Task: estimate the r²SCAN result for an O atom (bonded to 1 In and 2 Ga; 3.45 Å from the defect) at an O vacancy (charge 0; the missing O was bonded to 3 In and 1 Zn; nearest metals Zn at 1.6 Å, In at 2.0 Å, In at 2.3 Å, In at 2.5 Å and Zn at 3.0 Å) in InGaZnO4 in the amorphous state (remark: not checked against measurements; a learned potential made the glass; with the core hole its sign may differ).
Answer: initial-state ΔBE(O 1s) vs. the O mean in the defect-free film -0.28 eV and initial-state O 1s core-level shift (CLS) from the same atom's binding energy in the pristine structure 0.00 eV